crystal	case	method	remark	result
gas-phase reaction Ti(NEtMe)(OMe)3 → Ti(NEtMe)(OMe)2 + OMe	-	a collision-limit estimate on r2SCAN-D4//PBE0-D3(BJ)	not checked against measurements	log10 of the upper limit to the high-pressure-limit rate constant (s⁻¹) at 200 °C -25.2; log10 of the upper limit to the high-pressure-limit rate constant (s⁻¹) at 300 °C -17.5; log10 of the upper limit to the high-pressure-limit rate constant (s⁻¹) at 400 °C -12.1
AlN (aluminum nitride)	C-B pair (C_{N}–B_{Al}), charge state -1	r²SCAN	such values missed their lab check	defect-induced change in the 1s binding energy of one nitrogen atom 2.1 Å from the center of the defect (initial-state model, relative to the perfect crystal) -0.39 eV; initial-state chemical shift of the N 1s binding energy with respect to the defect-free host, averaged over 2 atoms located 2.2 Å from the center of the defect -0.32 eV; defect-induced change in the 1s binding energy of one nitrogen atom 3.0 Å from the center of the defect (initial-state model, relative to the perfect crystal) -0.76 eV; initial-state chemical shift of the N 1s binding energy with respect to the defect-free host, averaged over 4 atoms located 3.3 Å from the center of the defect -0.64 eV